Compound, Space group, Theory, Result
La₂CrIr₃P₄, "P4̄m2, #115", MACE-MPA-0 (machine-learned potential), K0 132 GPa
Li₃AgY₄Se₈, "P3̄m1, #164", PBEsol, electron effective mass 0.42 mₑ
LaRu₂FeO₆, "R3, #146", PET-OMat-S (machine-learned potential), elastic modulus C44 47.85 GPa; Poisson's ratio νH in the Hill approximation 0.381; longitudinal wave velocity of the polycrystalline aggregate 5.747 km s⁻¹; S-wave velocity of the polycrystalline material 2.524 km s⁻¹; Debye characteristic temperature from elastic data 372.0 K
Zn₂CrO₄, "C2/c, #15", HSE06, calculated band-gap energy 3.16 eV